Computed values

Cl₂PRb₅Se₄ (Amm2) by hybrid DFT (HSE06) -> calculated energy band gap 2.86 eV